[PBEsol on rescaled r2SCAN geometries] AlTi2C (P6_3/mmc), H at a vacancy trap on the C sublattice, H in 6-fold Ti coordination (remark: not checked against measurements): E_b of interstitial H to the vacancy (no ZPE, E_b > 0 for attraction) = 0.43 eV, E_b(H–vacancy) for interstitial H (positive = bound, incl. r²SCAN ZPE) = 0.52 eV
[r2SCAN meta-GGA] TiAl3 (I4/mmm), H trapped at a vacancy of Ti, H next to 1 Ti and 3 Al (remark: not checked against measurements; a site further from the vacancy may bind it more): E_b of interstitial H to the vacancy (no ZPE, E_b > 0 for attraction) = -0.07 eV, E_bind(H_i–vacancy) incl. ZPE (attraction positive) = -0.06 eV
[r2SCAN meta-GGA] Ti2AlN (P63/mmc), H trapped at a vacancy of Ti, H next to 1 Al and 2 Ti (remark: not checked against measurements): E_b of interstitial H to the vacancy (no ZPE, E_b > 0 for attraction) = 0.39 eV, E_bind(H_i–vacancy) incl. ZPE (attraction positive) = 0.36 eV
[RPBE on rescaled r2SCAN geometries] RhSi (Pnma), H at a vacancy trap on the Rh sublattice, H adjacent to 1 Rh and 1 Si (remark: not checked against measurements): E_b of interstitial H to the vacancy (no ZPE, E_b > 0 for attraction) = 0.48 eV, E_b(H–vacancy) for interstitial H (positive = bound, incl. r²SCAN ZPE) = 0.44 eV
[RPBE on rescaled r2SCAN geometries] ZrN (Fm-3m), H trapped at a vacancy of Zr, H next to 1 N (remark: not checked against measurements): E_b of interstitial H to the vacancy (no ZPE, E_b > 0 for attraction) = 0.74 eV, E_b(H–vacancy) for interstitial H (positive = bound, incl. r²SCAN ZPE) = 0.71 eV
[RPBE on rescaled r2SCAN geometries] MoP (P-6m2), H at a vacancy trap on the P sublattice, H adjacent to 3 Mo and 1 P (remark: not checked against measurements): E_b of interstitial H to the vacancy (no ZPE, E_b > 0 for attraction) = 0.77 eV, E_b(H–vacancy) for interstitial H (positive = bound, incl. r²SCAN ZPE) = 0.85 eV
[r2SCAN meta-GGA] Rh (Fm-3m), H at a vacancy trap site, H in 3-fold Rh coordination: E_b of interstitial H to the vacancy (no ZPE, E_b > 0 for attraction) = 0.49 eV, E_bind(H_i–vacancy) incl. ZPE (attraction positive) = 0.44 eV
[PBEsol on rescaled r2SCAN geometries] V2N (P-31m), H at a vacancy trap on the V sublattice, H adjacent to 5 V and 2 N (remark: not checked against measurements): E_b of interstitial H to the vacancy (no ZPE, E_b > 0 for attraction) = 0.16 eV, E_b(H–vacancy) for interstitial H (positive = bound, incl. r²SCAN ZPE) = 0.14 eV